We ran r2SCAN+rVV10 on ScYLa2Sb4 [No. 10] and found that its K_0 is 62 GPa.
We ran r2SCAN on 3R-Ni19Pr5 and found that its K_0 is 140 GPa.
We ran r2SCAN on Ir2ScYGe4 [No. 71] and found that its K_0 is 138 GPa.
When Y4PS3 [Cmmm] is calculated with r2SCAN, the K_0 is 94 GPa.
When In4PdY5 [No. 123] is calculated with r2SCAN, the K_0 is 67 GPa.
When Zn4ZrBa [No. 191] is calculated with r2SCAN, the K_0 is 60 GPa.
We ran r2SCAN+U on V2Cr3Mn3O16 [No. 1] and found that its K_0 is 127 GPa.
When RuY2LaCa [No. 123] is calculated with r2SCAN, the K_0 is 43 GPa.